First-principles data

Compound & Space group & Method & E_f [eV atom⁻¹] \\
\hline
monoclinic C3H7ClOSn & P21/c, No. 14 & r2SCAN+rVV10 & -0.46 \\